Computed values

## amorphous InGaZnO4 of low density (4.75 g/cm³), Ga atom (bonded to 4 O; 3.87 Å from the defect) at interstitial H (charge -1; as a hydroxyl; nearest metals Zn at 2.3 Å, Ga at 2.3 Å, In at 2.6 Å, In at 2.8 Å and In at 2.8 Å)
LAK on r2SCAN geometries results
remark: such values missed their lab check; a learned potential made the glass; it may ionize in a larger cell; metals trap two of the electrons, and in HSE06 such forms are almost never as stable as charge +1; includes a lasting rearrangement of the glass
C_Q(⁷¹Ga): 22.3 MHz